Simulation summary

## RhZnSn (space group F4̄3m), lattice fixed to that of AgZnSn
PBEsol+DMFT results
largest paramagnetic-state d-shell local moment at long times: 0.064 μB
largest instantaneous d-shell magnetic moment: 1.104 μB
quasiparticle mass enhancement: 1.071

## Ti₂ZrVGe₂ (space group P4̄m2)
PBEsol+DMFT results
largest paramagnetic-state d-shell local moment at long times: 0.506 μB
largest instantaneous d-shell magnetic moment: 1.968 μB
quasiparticle mass enhancement: 1.313